First-principles data

Q: What does r²SCAN+rVV10 give for the reaction Zr* + 4 CH3SH(g) → Zr vacancy holding 4 H + Zr(SCH3)4(g) at a top Zr atom (originally bonded to 6 O) on unmodified (-111) face of monoclinic-phase ZrO2 (1.33 nm² cell) (remark: this method missed its lab check on which materials etch)?
A: The overall energy of reaction per atom etched is 1.09 eV.

Task: estimate the RPBE//r²SCAN+rVV10 result for the reaction Co* + 2 F* + 2 Hhfac(g) → Co vacancy + Co(hfac)2(g) + 2 HF(g) at a top Co atom (originally bonded to 5 F) on CoF2(110) (1.25 nm² cell) (remark: r2SCAN+rVV10 missed its lab check on which materials etch; another spin state is close in energy; its electronic state is in doubt).
Answer: overall energy of reaction per atom etched 0.67 eV

Task: estimate the r²SCAN+rVV10 result for the reaction Zn* + 2 Cl* + PEt3(g) → Zn vacancy + ZnCl2(PEt3)(g) at a top Zn atom (originally bonded to 4 Cl) on δ-ZnCl2 cut to expose its (100) plane (1.82 nm² cell) (remark: not checked against measurements).
Answer: overall energy of reaction per atom etched 1.28 eV

Task: estimate the rev-vdW-DF2//r²SCAN+rVV10 result for the reaction Mn* + 2 Cl* + HCOOH(g) → Mn vacancy + MnCl(HCOO)(g) + HCl(g) at a top Mn atom (originally bonded to 5 Cl) on (10-14) surface of MnCl2 (1.58 nm² cell) (remark: r2SCAN+rVV10 missed its lab check on which materials etch).
Answer: overall energy of reaction per atom etched 2.56 eV

Task: estimate the r²SCAN+rVV10 result for the reaction Zr* + 4 F* + 3 H(Me2amd)(g) → Zr vacancy + ZrF(Me2amd)3(g) + 3 HF(g) (Me2amd = N,N'-dimethylacetamidinate) at a top Zr atom (originally bonded to 6 F) on beta-ZrF4 (-111) (1.80 nm² cell) (remark: this method missed its lab check on which materials etch).
Answer: overall energy of reaction per atom etched 4.16 eV

Q: What does rev-vdW-DF2//r²SCAN+rVV10 give for the reaction Ni* + 2 Cl* + 2 HBr(g) → NiBr2(g) + 2 HCl(g) at the added Ni atom (originally bonded to 4 Cl) on (10-14) surface of NiCl2 with one extra NiCl2 unit (1.44 nm² cell) (remark: r2SCAN+rVV10 missed its lab check on which materials etch; its electronic state is in doubt)?
A: The overall energy of reaction per atom etched is 0.73 eV.

Q: What does HSE06-D3(BJ)//r²SCAN+rVV10 give for the reaction Al* + 3 F* + CF3COOH(g) → Al vacancy + AlF2(CF3COO)(g) + HF(g) at a top Al atom (originally bonded to 3 F and 3 O) on fluorinated α-Al2O3(0001), with 10.2 F per nm² (in a rebuilt form of the surface, 1.37 nm² cell) (remark: r2SCAN+rVV10 missed its lab check on which materials etch; the surface has many rebuilt forms, and lower ones may exist)?
A: The overall energy of reaction per atom etched is 4.33 eV.

Task: estimate the rev-vdW-DF2//r²SCAN+rVV10 result for the reaction Ni* + 2 F* + NH3(g) → Ni vacancy + NiF2(NH3)(g) at a top Ni atom (originally bonded to 5 F) on (110) surface of NiF2 (1.20 nm² cell) (remark: not checked against measurements).
Answer: overall energy of reaction per atom etched 3.03 eV

Task: estimate the RPBE//r²SCAN+rVV10 result for the reaction Sn* + 4 F* + CH3SH(g) → Sn vacancy + SnF3(SCH3)(g) + HF(g) at a top Sn atom (originally bonded to 6 F) on (001) surface of SnF4 (1.65 nm² cell) (remark: r2SCAN+rVV10 missed its lab check on which materials etch).
Answer: overall energy of reaction per atom etched 1.15 eV

Q: What does HSE06-D3(BJ)//r²SCAN+rVV10 give for the reaction Hf* + 4 F* + SiH4(g) → Hf vacancy + HfHF3(g) + SiH3F(g) at a top Hf atom (originally bonded to 6 F) on HfF4(-111) (1.78 nm² cell) (remark: r2SCAN+rVV10 missed its lab check on which materials etch)?
A: The overall energy of reaction per atom etched is 3.75 eV.

Task: estimate the RPBE//r²SCAN+rVV10 result for the etch reaction LaCl3(s) + DME(g) → LaCl3(DME)(g) (DME = 1,2-dimethoxyethane) of bulk LaCl3 in P63/m (remark: only r2SCAN+rVV10 has a lab check's verdict).
Answer: overall energy of reaction per atom etched 0.37 eV

Task: estimate the r²SCAN+rVV10 result for the etch reaction MgO(s) + 2 iPrOH(g) → Mg(OiPr)2(g) + H2O(g) of MgO (bulk) in Fm-3m.
Answer: overall energy of reaction per atom etched 3.26 eV

Q: What does r²SCAN+rVV10 give for the reaction Al* + 3 F* + Ga(NMe2)3(g) → Al vacancy + AlF2(NMe2)(g) + GaF(NMe2)2(g) at a top Al atom (originally bonded to 6 F) on α-AlF3(01-12), six-coordinated site (1.92 nm² cell) (remark: this method missed its lab check on which materials etch)?
A: The overall energy of reaction per atom etched is 5.92 eV.

Q: What does rev-vdW-DF2//r²SCAN+rVV10 give for the reaction Ga* + 3 F* + 2 Htfac(g) → Ga vacancy + GaF(tfac)2(g) + 2 HF(g) (tfac = trifluoroacetylacetonate) at a top Ga atom (originally bonded to 5 F) on GaF3(01-12) at its fivefold site (2.01 nm² cell) (remark: r2SCAN+rVV10 missed its lab check on which materials etch)?
A: The overall energy of reaction per atom etched is 2.96 eV.

Task: estimate the rev-vdW-DF2//r²SCAN+rVV10 result for the reaction Ca* + 2 F* + CO(g) → Ca vacancy + CaF2(CO)(g) at a top Ca atom (originally bonded to 7 F) on (111) surface of CaF2 (1.52 nm² cell) (remark: not checked against measurements).
Answer: overall energy of reaction per atom etched 5.57 eV

Q: What does rev-vdW-DF2//r²SCAN+rVV10 give for the reaction Cu* + Cl* + CO(g) → Cu vacancy + CuCl(CO)(g) at a top Cu atom (originally bonded to 3 Cl) on (110) surface of CuCl (1.60 nm² cell) (remark: not checked against measurements; the whole slab distorted, so it may not be the real surface)?
A: The overall energy of reaction per atom etched is 0.43 eV.